Simulation summary

crystal, space group, system, method, nearest-neighbor distance averaged over all atoms [Å], geometric slab thickness excluding atomic radii [Å], smallest interatomic separation [Å]
GdRuSi (100) surface, "P4/nmm, No. 129", 6.3 Å thick film, GGA-PBEsol, 2.545, 4.411, 2.390
BiLuO₃ (11-20) surface, "R3c, No. 161", 5.9 Å thick film, HSE06, 2.135, 4.569, 2.102
RuFeP4, P2/m, "(110) surface, 7.3 Å film", r²SCAN, 2.207, 5.561, 2.140
MnTi₂Zr (110) surface, "P4/mmm, No. 123", 4.2 Å thick film, r²SCAN, 2.477, 2.072, 2.315
HoTl₃ (111) surface, "Pm-3m, No. 221", 10.8 Å thick film, GGA-PBEsol, 3.247, 8.386, 3.222
CGeY₃ (100) surface, "Cmcm, No. 63", 5.5 Å thick film, r²SCAN, 2.475, 4.351, 2.320
BiInO3, R3c, "(11-20) surface, 11.7 Å film", HSE06, 2.105, 10.85, 2.034
IrLa₄Ru (010) surface, "Cmmm, No. 65", 14.2 Å thick film, r²SCAN, 2.814, 13.17, 2.720